Computed values

When the elementary step cyclo[CH(SiH₂)CHCHCHCH]* → cyclo[CH(SiH)CHCHCHCH]* + H* on ScSi(010) (Sc/Si termination, lattice parameters c < a < b) is calculated with optB88-vdW//rev-vdW-DF2 (remark: not checked against measurements; the program warned about an electronic state), the reaction energy (each species adsorbed separately) is 0.06 eV.
We ran HSE06 on r2SCAN geometries on an O atom (bonded to 1 Ga and 2 Zn; 3.24 Å from the defect) at an O vacancy holding one H (charge -1; as H on metal; the missing O was bonded to 1 In, 2 Ga and 1 Zn; nearest metals Zn at 1.6 Å, In at 2.0 Å, Ga at 2.3 Å, In at 3.2 Å and Ga at 3.4 Å) in a-InGaZnO₄ (low density, 5.24 g/cc) (remark: such values missed their lab check; a learned potential made the glass; it may ionize in a larger cell; metals trap two of the electrons, and in HSE06 such forms are almost never as stable as charge +1) and found that its quadrupole coupling C_Q of ¹⁷O is 4.02 MHz.
When a Zn atom (bonded to 5 O; to 4 O without the defect; 3.22 Å from the defect) at an O vacancy (charge 0; the missing O was bonded to 3 In and 1 Ga; nearest metals In at 1.5 Å, In at 1.9 Å, Ga at 2.4 Å, In at 2.8 Å and Zn at 3.2 Å) in amorphous In-Ga-Zn oxide (In:Ga:Zn = 2:1:1) is calculated with DFT (r2SCAN) (remark: such values missed their lab check; a learned potential made the glass; includes a lasting rearrangement of the glass), the quadrupole coupling C_Q of ⁶⁷Zn is 18.4 MHz and the field-gradient asymmetry η is 0.70.
We ran PBEsol + transition-state theory with r2SCAN vibrations on Cu (copper) (space group Fm3̄m) (remark: the same calculation in r2SCAN missed its lab check on diffusion in compounds, but not in pure metals) and found that its Arrhenius activation energy at 300 °C of the net-transport (not tracer) diffusivity of Cu is 2.07 eV, its log10 of the net-transport (not tracer) diffusivity of Cu in cm²/s at 100 °C is -29.3, its log10 of the net-transport (not tracer) diffusivity of Cu in cm²/s at 300 °C is -19.5 and its log10 of the net-transport (not tracer) diffusivity of Cu in cm²/s at 400 °C is -16.8.
When a Cl dopant on a F site (ClF) in tetragonal magnesium fluoride is calculated with DD-RSH-CAM (remark: a charge may not be stable), the emission width at 300 K (electron capture at charge +1) is 0.80 eV.
When random substitution of molybdenum by phosphorus in Mo (molybdenum) (space group Im3̄m) (defect-to-lattice-site ratio 12.0:100) is calculated with DFT (PBEsol), the density is 9.90 g/cm³ and the volume change from the perfect crystal with as many sites (uncertain by 0.5 points or more) is -2.8 %.
When the gas-phase reaction Ru(acac)2(cod) → Ru(acac)2 + cod (acac: acetylacetonato, cod: 1,5-cyclooctadiene) is calculated with PBE0-D3(BJ), the shortest Ru-C distance to the leaving ligand in the reactant is 2.165 Å, the longest Ru-C distance to the leaving ligand in the reactant is 2.169 Å, the total Wiberg-Mayer bond order to the leaving ligand is 1.92, the Bader charge on the leaving ligand in the reactant is -0.04 e and the electronic dissociation energy to unrelaxed fragments is 445 kJ/mol.
When the F–H complex (F_O–Hᵢ) in monoclinic zirconium dioxide (charge 0, at a 3-fold site of O, C1 symmetry, local vibrational mode: the 2nd highest of 3) is calculated with DFT (r2SCAN), the share of the mode's kinetic energy (on the defect's H) is 0.97.
We ran a collision-limit estimate on CCSD(T)//PBE0-D3(BJ) on the gas-phase reaction ZnCl(NHEt) → ZnCl + NHEt (remark: not checked against measurements) and found that its log10 of an upper bound on the high-pressure rate constant in s⁻¹ (200 °C) is -18.3, its log10 of an upper bound on the high-pressure rate constant in s⁻¹ (300 °C) is -12.0 and its log10 of an upper bound on the high-pressure rate constant in s⁻¹ (400 °C) is -7.5.
We ran scalar-relativistic MP2 on an isolated Cl⁰–Rb⁰ atom pair (lowest electronic state found, head-on collision, vs. center-of-mass energy) (remark: not checked against measurements) and found that its distance of closest approach (at 1 eV) is 1.951 Å, its distance of closest approach (at 3 eV) is 1.866 Å, its distance of closest approach (at 10 eV) is 1.670 Å, its distance of closest approach (at 30 eV) is 1.387 Å, its distance of closest approach (at 100 eV) is 1.065 Å and its distance of closest approach (at 300 eV) is 0.789 Å.
When SnCl4 adsorbed on amorphous SiO₂ film surface with an areal OH density of 4.1/nm² (lateral cell area: 1.45 nm²) is calculated with r2SCAN+rVV10 (remark: one patch of a glass that a learned potential made; the slab has a lower form), the shortest distance from the molecule's Cl to the surface's H is 2.41 Å and the net Bader charge of the adsorbed molecule is 0.02 e.
We ran PBE0-D4//rev-vdW-DF2 on solid Al(C3H9As)Br3 (C3H9As has SMILES C[As](C)C) (P21/m molecular solid, 2 f.u. in each primitive cell, hypothetical packing borrowed from the analogous gallium compound) (remark: the same calculation in rev-vdW-DF2 missed its lab check on differences between like compounds) and found that its static sublimation energy (no vibrations) is 107.9 kJ/mol, its sublimation enthalpy at 298 K is 103.4 kJ/mol and its D4 dispersion part of the static sublimation energy is 89.9 kJ/mol.
We ran RPBE//rev-vdW-DF2 on *SiH₂N(CH₃)₂ → *SiHN(CH₃)₂ + *H over W(110) (remark: the top lies below the separated reactants or products) and found that its activation barrier from the adsorbed reactant is -0.28 eV.
We ran detailed balance with unit sticking on RPBE//rev-vdW-DF2 on AlCpI2 adsorbed on Al/Co-terminated CoAl(110) (remark: the same calculation in rev-vdW-DF2 missed its lab check on binding energies; a bond is so stretched that an adsorbate may be little more than its pieces; close to its periodic image, so may depend on the cell's size) and found that its log10 of the desorption rate constant in s⁻¹ (200 °C) is -2.1, its log10 of the desorption rate constant in s⁻¹ (300 °C) is 1.7 and its log10 of the desorption rate constant in s⁻¹ (400 °C) is 4.3.
When a Be dopant on an Al site (BeAl) in α-aluminium fluoride is calculated with DD-RSH-CAM (remark: a lower state may be missing; this method missed its lab check on levels), the zero phonon line (electron capture at charge 0) is 10.26 eV, the relaxation energy (electron capture at charge 0) is 2.51 eV, the mean phonon energy (electron capture at charge 0) is 66 meV, the lower bound on the Huang Rhys factor (electron capture at charge 0) is 37.9, the classical barrier to nonradiative capture (electron capture at charge 0) is 5.99 eV and the emission peak if radiative (electron capture at charge 0) is 7.75 eV.
We ran DD-r2SCAN on a Cr dopant on a Ga site (CrGa) in beta-gallium(III) oxide (Ga site with 6 O ligands, mean bond length 2.00 Å, net spin moment 2 μB when the charge is +1 and 3 μB when it is 0) (remark: such values missed their lab check) and found that its relaxation energy (charge +1, from the geometry of charge 0) is 0.97 eV, its Huang Rhys factor (charge +1, from the geometry of charge 0) is 16, its effective phonon energy (charge +1, along the +1/0 configuration coordinate) is 53 meV, its relaxation energy (charge 0, from the geometry of charge +1) is 1.07 eV, its Huang Rhys factor (charge 0, from the geometry of charge +1) is 18 and its effective phonon energy (charge 0, along the +1/0 configuration coordinate) is 53 meV.
We ran r2SCAN+rVV10 on β-Si₃N₄(0001) terminated by 6.0 NH₂ and 6.0 NH per nm², after substitution of 6.0 NH₂ per nm² by Cl (lateral cell area of 1.50 nm²) and found that its highest occupied level of the slab (relative to vacuum) is -6.45 eV and its lowest unoccupied level of the slab (relative to vacuum) is -1.81 eV.
When Al (aluminum) (space group Fm3̄m) (uniaxial tension along [100] superimposed on a constant hydrostatic pressure of 8 GPa, other stress components relaxed, stress and strain relative to the hydrostatic state) is calculated with DFT (r2SCAN) (remark: past the first instability in r2SCAN), the true tensile stress (at 32.5% tensile strain) is 23.1 GPa, the true tensile stress (at 35% tensile strain) is 23.3 GPa, the true tensile stress (at 37.5% tensile strain) is 23.3 GPa, the true tensile stress (at 40% tensile strain) is 23.1 GPa and the true tensile stress (at 42.5% tensile strain) is 22.7 GPa.
When the gas-phase dissociation PCl2(OSiMe3) → PCl(OSiMe3) + Cl is calculated with r2SCAN-D4//ωB97X-D3(BJ) (remark: not checked against measurements), the bond dissociation energy at 0 K is 3.49 eV.
When gaseous GaMe(NH2)⁺ (singlet, cation of: amido(methyl)gallium) is calculated with ωB97X-D3(BJ), the Hirshfeld charge on the Ga atom is 0.89 e, the Hirshfeld charge on the methyl ligand is 0.10 e and the Hirshfeld charge on the amido ligand is 0.01 e.
We ran PBEsol ΔSCF on r2SCAN+rVV10 geometries on an Al atom (in AlHO; bonded to O, and to 3 O of the surface) of the adsorbed product of the step (O)2AlMe* + H2O → (O)2Al(OH)* + CH4 (earlier: AlMe3 monomer binds at O-H and loses Me as CH4, then the grafted group loses Me as CH4 to another O-H) on hydroxylated α-Al2O3(0001), with 15.3 bridging OH per nm² (coverage 0.73 per nm²) (remark: not checked against measurements; the product may have lower forms) and found that its core-level Al 2p3/2 binding-energy shift (relative to Al bonded to 3 C in gaseous AlMe3) is -1.69 eV.
When the reaction N2* → 2 N* on N-terminated ε-TaN(10-11) is calculated with RPBE//rev-vdW-DF2 (remark: not checked against measurements), the reaction energy (each species adsorbed separately) is -1.51 eV.
We ran r2SCAN+rVV10 on the reaction ZrCl* + F* + HCl(g) → ZrCl2* + HF(g) at a top Zr atom (originally bonded to 6 F) on amorphous ZrF₄ (a-ZrF₄) (lateral cell area of 1.39 nm²) (remark: not checked against measurements; a state may be metastable; one site of one small amorphous model) and found that its reaction energy of the ligand's uptake is 0.62 eV.
We ran DFT (r2SCAN) on a Zn atom (bonded to 4 O; 3.45 Å from the defect) at an O vacancy (charge 0; the missing O was bonded to 1 In and 3 Zn; nearest metals Zn at 1.8 Å, Zn at 1.8 Å, Zn at 1.8 Å, In at 2.2 Å and Zn at 3.1 Å) in amorphous In-Zn oxide (In:Zn = 1:3) (remark: not checked against measurements; a learned potential made the glass; includes a lasting rearrangement of the glass; with the core hole its sign may differ) and found that its initial-state Zn 1s binding-energy shift (relative to its element's mean in the defect-free film) is -0.42 eV and its initial-state Zn 1s binding-energy shift (relative to the same atom without the defect) is -0.19 eV.